| Crystal | Functional | Ru Hirshfeld charge (first reactant) [e] | R_H–Ge (reacting bond in reactant 2) [Å] | Mayer bond order (MBO) of the reactive H–Ge bond in the second reactant |
|---|---|---|---|---|
| formation of RuO2(GeH3O)(OH) from RuO4 and GeH4 via gas-phase addition | ωB97X-D3(BJ) | 1.07 | 1.53 | 0.96 |